{"formula": "In₂O₃(100) (Ia3̄) covered by BP(100) (F4̄3m)", "xc": "r2SCAN+rVV10", "minimum interfacial distance [Å]": 1.28}
{"formula": "Pm-3m SrTl(110) on F-43m BeTe(110)", "xc": "r2SCAN+rVV10", "minimum interfacial distance [Å]": 3.19, "interface dipole [eV]": -1.00}
{"formula": "SrZrO₃(100) (Pm3̄m) covered by Pd₃S(111) (Cmcm)", "xc": "r2SCAN+rVV10", "minimum interfacial distance [Å]": 2.12, "interface dipole [eV]": 0.98}
{"formula": "Bi₂Se₃(0001) (R3̄m) covered by TiSi₂(001) (Fddd)", "xc": "r2SCAN+rVV10", "minimum interfacial distance [Å]": 2.68, "interface dipole [eV]": -1.01}
{"formula": "RuSi(110) (P2₁3) covered by Pd(110) (Fm3̄m)", "xc": "r2SCAN+rVV10", "minimum interfacial distance [Å]": 2.35, "interface dipole [eV]": -0.26}
{"formula": "VFeSb(110) (F4̄3m) covered by Zr(101̄1) (P6₃/mmc)", "xc": "r2SCAN+rVV10", "minimum interfacial distance [Å]": 2.48, "interface dipole [eV]": -0.21}
{"formula": "Bi₂Te₃(0001) (R3̄m) covered by KTaO₃(110) (Pm3̄m)", "xc": "r2SCAN+rVV10", "minimum interfacial distance [Å]": 3.54}
{"formula": "SrO(100) (Fm3̄m) covered by Pt₂Si(112) (I4/mmm)", "xc": "r2SCAN+rVV10", "minimum interfacial distance [Å]": 1.66, "interface dipole [eV]": 2.05}
{"formula": "Ca₃SnO(110) (Pm3̄m) covered by Zr₅Al₃C(101̄0) (P6₃/mcm)", "xc": "r2SCAN+rVV10", "minimum interfacial distance [Å]": 2.82, "interface dipole [eV]": 2.72}
{"formula": "Pm-3m HoRh(111) on P63/mmc WS2(0001)", "xc": "r2SCAN+rVV10", "minimum interfacial distance [Å]": 2.32, "interface dipole [eV]": -0.41}
{"formula": "Cu₃TaSe₄(110) (P4̄3m) covered by RuB₂(110) (Pmmn)", "xc": "r2SCAN+rVV10", "minimum interfacial distance [Å]": 2.03, "interface dipole [eV]": 1.33}
{"formula": "GeS(001) (Pnma) covered by Ni₃Se₂(011̄2) (R32)", "xc": "r2SCAN+rVV10", "minimum interfacial distance [Å]": 2.28, "interface dipole [eV]": -0.04}